formula  case  theory  remark  e²qQ/h for ²⁵Mg [MHz]  integrated spin magnetization in the atom's Voronoi volume [electrons]
MgO (magnesium oxide)  B–vacancy defect pair (BMg–VMg), charge 0, spin 1/2, about Cs symmetry, nucleus: Mg with 6 O at 2.03 to 2.14 Å, 2.14 Å from the atom with the most spin, mean of 2 alike, the lower in isotropic coupling's size of 2 such  DD-PBE0 on HSE06 geometries  HSE06, which gave the structure, may spread the hole too far  -5.30  -0.004